rearranged form of α-cristobalite SiO2(101) with NH2, after replacing 3.7 NH2 per nm² by Cl, removal of one surface atom as SiCl4(g), 1.63 nm² surface cell by HSE06//r2SCAN+rVV10 (remark: not checked against measurements; an upper bound; the surface is metastable, as it has a lower form) → removal energy (at the easiest site found, with any ligands taken from the surface) 12.89 eV
bare buckled-dimer Ge(100), p(2×2) cell, following nitrogen adsorption to 6.3 × 10¹⁴ cm⁻², removal of one surface atom as Ge(g), 1.28 nm² surface cell by r2SCAN+rVV10 (remark: not checked against measurements; a rebuilt layer, which a real surface needn't reach; an upper bound) → removal energy (at the easiest site found, with any ligands taken from the surface) 5.25 eV
Br/Ag(100) with 9.0 Br atoms nm⁻² adsorbed on the originally clean surface, removal of one surface atom as Ag(g), 1.33 nm² surface cell by RPBE//r2SCAN+rVV10 (remark: not checked against measurements; a rebuilt layer, which a real surface needn't reach; an upper bound) → removal energy (at the easiest site found, with any ligands taken from the surface) 2.94 eV
rearranged hydroxylated hexagonal La$_2$O$_3$(0001) surface with OH groups, after substitution of Cl for 5.0 OH per nm², removal of one surface atom as LaCl3(g), 1.20 nm² surface cell by rev-vdW-DF2//r2SCAN+rVV10 (remark: not checked against measurements; a rebuilt layer, which a real surface needn't reach; an upper bound) → removal energy (at the easiest site found, with any ligands taken from the surface) 6.55 eV
Si$_{0.5}$Ge$_{0.5}$(100)-(2×1), one H per dimer atom, with 6.5 H per nm² then replaced by I, removal of one surface atom as GeI(g), 1.23 nm² surface cell by RPBE//r2SCAN+rVV10 (remark: not checked against measurements; an upper bound; one random arrangement of the alloy) → removal energy (at the easiest site found, with any ligands taken from the surface) 3.21 eV
Cl-passivated Si(111) (one Cl per top Si atom) in which 2.6 Cl/nm² have been swapped for F, removal of one surface atom as SiF(g), 1.15 nm² surface cell by rev-vdW-DF2//r2SCAN+rVV10 (remark: not checked against measurements; an upper bound) → removal energy (at the easiest site found, with any ligands taken from the surface) 5.56 eV
amorphous HfO$_2$ with 6.7 OH/nm² after adsorption of 3.3 HF/nm², removal of one surface atom as H2O(g), 1.20 nm² surface cell by rev-vdW-DF2//r2SCAN+rVV10 (remark: not checked against measurements; a rebuilt layer, which a real surface needn't reach; an upper bound; one patch of a glass that a learned potential made) → removal energy (at the easiest site found, with any ligands taken from the surface) 0.82 eV
OH-bearing a-InGaZnO$_4$ + 5.2 HF(ads)/nm² in a rearranged geometry, removal of one surface atom as GaF3(g), 1.16 nm² surface cell by r2SCAN+rVV10 (remark: not checked against measurements; a rebuilt layer, which a real surface needn't reach; an upper bound; one patch of a glass that a learned potential made) → removal energy (at the easiest site found, with any ligands taken from the surface) 4.98 eV